First-principles data

When FeNaO$_{6}$Sr$_{3}$ in R$\bar{3}$c is calculated with r2SCAN+U, the m* of holes parallel to the (001) plane is 3.9 m_0 and the m$_{h}$* (∥ c) is 3.1 m_0.
We ran DFT (r2SCAN) on alpha-Cu$_{7}$PSe$_{6}$ and found that its m$_{h}$* along b is 2.1 m_0, its m$_{h}$* (∥ c) is 2.5 m_0 and its a-axis hole mass m$_{h}$,a is 2.9 m_0.
When CrHfO$_{6}$V in P4$_{2}$nm is calculated with r2SCAN+U, the m* of holes parallel to the (001) plane is 2.2 m_0 and the m$_{h}$* (∥ c) is 8.1 m_0.
When O$_{4}$PY in Cmcm is calculated with DFT (r2SCAN), the a-axis hole mass m$_{h}$,a is 1.4 m_0, the m$_{h}$* along b is 4.0 m_0 and the m$_{h}$* (∥ c) is 8.2 m_0.
We ran r2SCAN+rVV10 on KS$_{4}$Tl in P1 and found that its hole effective mass at 23° from the normal to the bc plane is 0.32 m_0, its m*$_{h}$ (10° off [111]) is 0.70 m_0 and its m*$_{h}$ (16° off [11$\bar{1}$]) is 1.3 m_0.
When CaReF6 in R-3 is calculated with DFT (r2SCAN), the m* of holes parallel to the (001) plane is 37 m_0.
When C$_{4}$H$_{5}$NO$_{2}$S$_{2}$ in P2$_{1}$2$_{1}$2$_{1}$ is calculated with r2SCAN+rVV10, the m$_{h}$* (∥ c) is 1.1 m_0, the m$_{h}$* along b is 2.8 m_0 and the a-axis hole mass m$_{h}$,a is 2.9 m_0.
We ran DFT (r2SCAN) on barium tetragermanate-type BaO$_{9}$Si$_{4}$ in P321 and found that its m* of holes parallel to the (001) plane is 9.1 m_0 and its m$_{h}$* (∥ c) is 1.1 m_0.
We ran r2SCAN+rVV10 on Br$_{6}$KRbRu in C2 and found that its a-axis hole mass m$_{h}$,a is 22 m_0.
When YWO4Br in P-1 is calculated with DFT (r2SCAN), the a-axis hole mass m$_{h}$,a is 0.40 m_0.
We ran r2SCAN+U on Mn$_{6}$O$_{23}$Sr$_{12}$ in P$\bar{1}$ and found that its m*$_{h}$ (2° off [1$\bar{1}$1]) is 2.5 m_0 and its m*$_{h}$ (12° off [11$\bar{1}$]) is 28 m_0.
When OSn in Pmn2$_{1}$ is calculated with r2SCAN+rVV10, the m$_{h}$* along b is 0.46 m_0, the m$_{h}$* (∥ c) is 0.69 m_0 and the a-axis hole mass m$_{h}$,a is 7.9 m_0.
We ran r2SCAN+rVV10 on CuScSrTe$_{3}$ in Cmcm and found that its a-axis hole mass m$_{h}$,a is 0.19 m_0, its m$_{h}$* (∥ c) is 0.62 m_0 and its m$_{h}$* along b is 0.98 m_0.
When F$_{5}$Gd$_{3}$OS in Pm is calculated with DFT (r2SCAN), the m$_{h}$* along b is 0.88 m_0, the hole eff. mass (3° from c) is 7.3 m_0 and the hole effective mass at 3° from the normal to the bc plane is 42 m_0.
When BiGeKS$_{4}$ in P2$_{1}$/c is calculated with r2SCAN+rVV10, the m$_{h}$* along b is 1.2 m_0, the m*$_{h}$ (31° off [101]) is 3.2 m_0 and the m*$_{h}$ (18° off [10$\bar{1}$]) is 7.0 m_0.
When AgInNpS$_{4}$ in Imma is calculated with DFT (r2SCAN), the m$_{h}$* along b is 0.67 m_0, the m$_{h}$* (∥ c) is 3.1 m_0 and the a-axis hole mass m$_{h}$,a is 5.3 m_0.